shandite-type Pb2Ni3Se2, compare: mixture / LDA against the same mixture / energy in LDA above the mixture of its competing phases 31 meV per atom
IrZr4Si4 [C2/m], compare: mixture / LDA against the same mixture / energy in LDA above the mixture of its competing phases 8 meV per atom
Bi4O5Se [P2/c], compare: mixture / LDA against the same mixture / energy in LDA above the mixture of its competing phases 30 meV per atom
Ca2(OH)4·3H2O [C2], compare: mixture / LDA against the same mixture / energy in LDA above the mixture of its competing phases 3 meV per atom
HfZr5Ir3 [Fmmm], compare: mixture / LDA against the same mixture / energy in LDA above the mixture of its competing phases 7 meV per atom
Ta3Ti2Si3 [P6_3/mcm], compare: mixture / LDA against the same mixture / energy in LDA above the mixture of its competing phases 33 meV per atom
Au3AsSe3 [R3c], compare: mixture / LDA against the same mixture / energy in LDA above the mixture of its competing phases 60 meV per atom
Be4MgS5 [I-4], compare: mixture / LDA against the same mixture / energy in LDA above the mixture of its competing phases 57 meV per atom
MnSrCl4 [I4_1/a], compare: mixture / LDA against the same mixture / energy in LDA above the mixture of its competing phases 19 meV per atom
CsGeF3 [R3m], compare: mixture / LDA against the same mixture / energy in LDA above the mixture of its competing phases 77 meV per atom
Y2CaK2Se5 [R3m], compare: mixture / LDA against the same mixture / energy in LDA above the mixture of its competing phases 42 meV per atom
Cu3AsS4 [I-42m], compare: mixture / LDA against the same mixture / energy in LDA above the mixture of its competing phases 25 meV per atom